DFT results

crystal	system	theory	remark	result
2H-MoS2 (P63/mmc) with V on 4.17% of the Mo sites (7.7×10²⁰ cm⁻³)	bulk layered crystal, periodic array of neutral dopants, at the undoped r2SCAN+rVV10 lattice, no spin-orbit coupling	TASK on r2SCAN+rVV10 geometries	the same calculation in HSE06 missed its lab check	hole optical effective mass (undoped host, same hole concentration, jellium background) 0.824 m_e; unscreened Drude plasma frequency of the pure host with equivalent jellium-compensated hole doping 1.13 eV
zinc-blende SiC (3C, F-43m) with 3.7% B substitution on the Si sublattice (1.8×10²¹ dopants/cm³)	periodic charge-neutral doping, pristine r2SCAN lattice constants, SOC not included	r2SCAN	the same calculation in HSE06 missed its lab check	m<sub>opt</sub> (pristine host, rigid-band model, equal hole density) 0.715 m_e; unscreened Drude plasma frequency of the pure host with equivalent rigid-band hole doping 1.86 eV
Si<sub>3</sub>Ge (P-4m2) with a substitutional In concentration of 2.5×10²⁰/cm³ (2.08% of Ge lattice sites)	long-range-ordered alloy, regularly spaced neutral dopants, constrained to the pristine r2SCAN cell, no SO coupling	TASK on r2SCAN geometries	the same calculation in HSE06 missed its lab check	m<sub>opt</sub> (pristine host, rigid-band model, equal hole density) 0.286 m_e; unscreened Drude plasma frequency of the pure host with equivalent rigid-band hole doping 1.10 eV
vanadium-doped 2H-MoS<sub>2</sub> (P63/mmc) at a doping concentration of 2.3×10²¹ cm⁻³ (12.5% of Mo sites)	non-SOC calculation, bulk layered phase, ordered array of charge-neutral dopants, undoped lattice constants from r2SCAN+rVV10	TASK on r2SCAN+rVV10 geometries	the same calculation in HSE06 missed its lab check	hole optical effective mass (undoped host, same hole concentration, jellium background) 0.946 m_e; unscreened Drude plasma frequency of the pure host with equivalent jellium-compensated hole doping 1.83 eV